First-principles data

According to PBEsol, KZnSb (P-6m2) (+1.5% biaxial strain in the (0001) plane) has a lowest zone-center optical phonon frequency (negative if imaginary) of 76.19 cm⁻¹, a mean phonon thermal conductivity κph at a temperature of 300 K of 2.436 W/m-K, a κ_lat ⊥ c at 300 K of 3.297 W/m-K, a κph ∥ c at 300 K of 0.713 W/m-K and an average κL at 300 K (isotopically pure) of 2.466 W/m-K. According to LDA, ordered In0.25Al0.75As (P-43m) has an electron effective mass m* of 0.27 mₑ. According to PET-OMat-S (machine-learned potential), δ-tungsten carbide (under 7.5 GPa) (remark: without LO-TO splitting) has a highest optical phonon frequency at Γ of 631 cm⁻¹. According to PET-OMAD-S (machine-learned potential), CuAu-ordered In0.5Ga0.5Sb has an aggregate shear-wave velocity VS of 2.006 km s⁻¹ and a Debye temperature from elastic constants of 210.5 K. According to r2SCAN, AgSn (P-3m1) has a volume of 22.5 Å^3/atom. At the PBEsol level, β-Sn (I41/amd) (+4.5% biaxial strain in the (001) plane) shows a density of states N(E) averaged over approximately EF ± 0.2 eV of 0.520 states/eV per atom, a mean carrier speed at the Fermi energy of 12.52 10⁵ m/s, a Drude plasma energy ħω_p averaged over directions of 9.202 eV, a ħω_p,ab of 9.499 eV, an intraband plasma frequency ωp (E ∥ c) of 8.579 eV and an orientationally averaged ρλ figure of merit of 7.927 10⁻¹⁶ Ω m². At the SevenNet-l3i5 (machine-learned potential) level, GeSiO4 (Cmmm) shows a formation energy from the elements of -2.10 eV per atom. At the r2SCAN level, rocksalt yttrium monosulfide ((001) plane strained biaxially by -1.6%) shows a ρ(300 K) of 21.5 micro-ohm cm.